DFT results

Formula  Symmetry  Functional  Lowest Γ-point phonon frequency excluding acoustic modes (imaginary reported as negative) [cm^-1]  Average κL at 300 K [W/mK]  Lattice thermal conductivity perpendicular to the c axis at 300 K [W/mK]  κL,c(300 K) [W/mK]  Average lattice thermal conductivity of the isotopically pure crystal at 300 K [W/mK]
InGaP2  P3m1, #156  DFT (PBEsol)  59.81  42.48  43.82  39.78  43.66